At the r2SCAN + SOC level, Ge₂SiF₈ in C2/m, No. 12 shows a r2SCAN+SOC band gap of 5.27 eV.